Calculated properties

4-layer WSe2 with AbA CaC AbA BcB stacking, site letters run upward through the stack, cations lowercase and anions uppercase by r²SCAN+rVV10 -> spacing between the facing atomic planes of layers 1 and 2 (from the bottom) 3.282 Å, spacing between the facing atomic planes of layers 2 and 3 (from the bottom) 3.277 Å, spacing between the facing atomic planes of layers 3 and 4 (from the bottom) 3.281 Å
stack of 5 MoS2 monolayers arranged as AbA BaB AcA BaB AbA, site letters run upward through the stack, cations lowercase and anions uppercase by DFT-LDA (remark: not checked against measurements) -> spacing between the facing atomic planes of layers 1 and 2 (from the bottom) 2.926 Å, spacing between the facing atomic planes of layers 2 and 3 (from the bottom) 2.897 Å, spacing between the facing atomic planes of layers 3 and 4 (from the bottom) 2.897 Å, spacing between the facing atomic planes of layers 4 and 5 (from the bottom) 2.926 Å